Simulation summary

With WC, we obtain for HgCdSeTe (P3m1, no. 156) a calculated band gap Eg of 0.00 eV.
With GGA-PBEsol, we obtain for NiAgAs (F-43m, no. 216) a min. optical phonon freq. at Γ (imag. as negative) of 147.6 cm⁻¹.
Calculations on In6PAs5 (R3, no. 146) with WC (remark: doubtful: it includes the strain energy of another functional's geometry) yield an E_form of -0.19 eV atom⁻¹.
Calculations on RbZn2Br5 (C2, no. 5) with M05-2X yield a calculated minimum direct band gap of 7.359 eV.
With PET-OMAD-S (machine-learned potential), we obtain for Ti3SiB (Cmcm, no. 63) (pressure: 2 GPa) a mean atomic volume of 13.7 Å^3/atom.
With HSE06+BSE, we obtain for SeOCl2 (P21/m, no. 11) a 50th-percentile optical transition energy of 8.230 eV.
With r²SCAN, we obtain for SrPt4Bi6 (C2/c, no. 15) a mean atomic volume of 27.4 Å^3/atom.
Calculations on AgAlZrSe4 (I-4, no. 82) with GGA-PBEsol yield an E_form of -0.73 eV atom⁻¹.
With SevenNet-0 (machine-learned potential), we obtain for Ba2Lu2S5 (Ima2, no. 46) a min. optical phonon freq. at Γ (imag. as negative) of 44.24 cm⁻¹.
Calculations on Zr3TiCo4Ge4 (Pm, no. 6) (uniaxial strain ε = +1.6% along [100]) with MS1 yield a calculated band gap Eg of 0.00 eV.
Calculations on Y5Ge2O12 (C2/m, no. 12) with BEEF-vdW yield an electronic density of states near the Fermi level (within about 0.4 eV) of 0.694 states/eV per atom.
With r2SCAN+rVV10, we obtain for Al4GaN4As (I-4m2) (-1.5% uniaxial strain along [001]) a mean atomic volume of 12.4 Å^3/atom.